First-principles data

| Formula | Space group | Case | Theory | Remark | Work function [eV] |
|---|---|---|---|---|---|
| Cr4Ni5Rh4 | I4/m | (110) face, 6.5 Å slab | r²SCAN+rVV10 | - | 4.32 |
| CoNb2 | I4/mcm | (101) face, 5.7 Å slab | DFT-PBEsol | - | 4.22 |
| AlCaCu2 | R-3m | (10-10) face, 12.1 Å slab | DFT-HSE06 | - | 3.58 |
| BaYBi | I4/mmm | (001) surface, 9.1 Å film | DFT-PBEsol | - | 1.89 |
| IrPdSi2 | Pmc21 | (010) surface, 12.1 Å film | MVS | doubtful | 4.31 |
| Mg6Rh2Pd | P-3m1 | (10-10) surface, 7.8 Å film | DFT-PBEsol | - | 3.84 |
| V8Pt | I4/mmm | (101) surface, 8.6 Å film | DFT-r2SCAN | - | 3.75 |
| PtSe4 | - | Ir incorporated on the Pt sublattice (Ir(Pt)) in a sheet, on 1 of 4 sublattice sites | DFT-r2SCAN | - | 5.21 |
| Al4NiSc2Si2 | I4/mmm | (001) face, 9.3 Å slab | DFT-PBEsol | - | 3.32 |
| RuZn4 | I4/m | (110) surface, 17.7 Å film | BLYP | - | 3.32 |
| Cu2HfSe5Sr2 | C2/m | (010) face, 6.0 Å slab | rev-vdW-DF2 | - | 4.30 |
| Co2Fe2Ge | - | (0001) film, about 12 Å thick, orientation given in the ordered crystal's axes, with ruthenium in place of the outermost iron | DFT-HSE06 | - | 4.02 |
| Cr2Rh5 | C2/c | (001) face, 13.5 Å slab | DFT-r2SCAN | doubtful | 4.32 |
| Al2CaCu2 | P4/nmm | (100) face, 4.1 Å slab | MS-PBEl | - | 3.45 |
| CuIn | - | (10-10) film, ca. 11 Å thick, outermost indium exchanged for gold | optB86b-vdW | - | 4.83 |
| Ni2Se3 | R-3c | (10-11) face, 10.0 Å slab | OFR2 | - | 5.24 |
| Heusler InMnPd2 | - | (110) face, 8.9 Å slab | AM05 | - | 4.28 |
| Br2Cl4K2Ru | I4/mmm | (100) face, 10.4 Å slab | vdW-DF-C09 | - | 5.76 |
| AgW7 | Cmmm | (010) face, 11.1 Å slab | DFT-HSE06 | - | 4.77 |
| Ba3Ni2O6 | I4/mmm | (101) surface, 7.6 Å film | DFT-PBEsol | doubtful | 4.00 |
| Cu6La2P3 | P-62m | (10-10) face, 6.2 Å slab | r²SCAN+SOC | - | 2.72 |
| AuPtTi | I4mm | (110) face, 11.8 Å slab | DFT-HSE06 | - | 4.83 |
| AgBaPdSr | F-43m | (110) face, 10.8 Å slab | DFT-HSE06 | - | 2.15 |
| Pt5Sc2Zn | Pbam | (100) face, 13.9 Å slab | DFT-PBEsol | - | 4.08 |
| Bi2F2OSr2Ti2 | I4/mmm | (100) face, 8.1 Å slab | BEEF-vdW | - | 2.91 |
| N5Nb3Ti2 | C2/m | (100) face, 10.2 Å slab | DFT-PBEsol | - | 3.25 |
| Ba3Sr2Ca | Cmmm | (100) surface, 16.6 Å film | DFT-HSE06 | - | 2.43 |
| Br2Po2Th | C2/m | (001) face, 20.2 Å slab | BEEF-vdW | - | 4.96 |
| FePt6V2 | P-62m | (10-10) face, 6.4 Å slab | HSE12s | not the ground state | 4.91 |
| NScSnTi | P63mc | (10-10) face, 13.7 Å slab | DFT-PBEsol | - | 3.52 |
| Co3Nb2Ru | P63/mmc | (10-10) face, 4.1 Å slab | DFT-r2SCAN | - | 4.04 |
| MgMnPd6 | I4mm | (100) face, 7.8 Å slab | DFT-r2SCAN | - | 4.62 |